Calculated properties

When Zr3AlC (space group Cmcm) is calculated with PET-OMat-S (machine-learned potential), the ΔE_f is -0.63 eV/atom.